Ru2CoAl3 [P-3m1]; DFT-PBEsol; heat of formation: -0.63 eV atom⁻¹
CdPt2In [Pmm2]; DFT-r2SCAN; heat of formation: -0.45 eV atom⁻¹
SrCaAg2 [Amm2]; vdW-DF-cx (remark: doubtful: it includes the strain energy of another functional's geometry); heat of formation: -0.29 eV atom⁻¹
KAgAu2Se2 [C2/m]; DFT-PBEsol; heat of formation: -0.36 eV atom⁻¹
Al3GaS2Te4 [P1]; optB88-vdW (remark: doubtful: it includes the strain energy of another functional's geometry); heat of formation: -0.66 eV atom⁻¹
W2Ag2CuAl3 [P4mm]; DFT-HSE06; heat of formation: 0.32 eV atom⁻¹
Sr5Se3STe [Cm]; DFT-PBEsol; heat of formation: -2.01 eV atom⁻¹
Ca3Ag2Al [P4/mmm]; DFT-HSE06; heat of formation: -0.23 eV atom⁻¹
KAg2VO4 [I-42m]; DFT-HSE06; heat of formation: -1.53 eV atom⁻¹
Ba2ZrTaO6 [Fm-3m]; DFT (LDA); heat of formation: -3.54 eV atom⁻¹
SrFeIrP2 [I-4m2]; DFT-r2SCAN; heat of formation: -0.84 eV atom⁻¹
K2CaI4 [C2/m]; DFT-r2SCAN; heat of formation: -1.89 eV atom⁻¹
Ca2MgB2O6 [C2/m]; DFT-PBEsol; heat of formation: -2.88 eV atom⁻¹
KTiF5 [Immm]; DFT (LDA); heat of formation: -3.59 eV atom⁻¹
ZrTiPbN2 [Cmcm]; DFT (LDA); heat of formation: -1.38 eV atom⁻¹
Ca2BiIO6 [R3]; SevenNet-0 (machine-learned potential); heat of formation: -1.70 eV atom⁻¹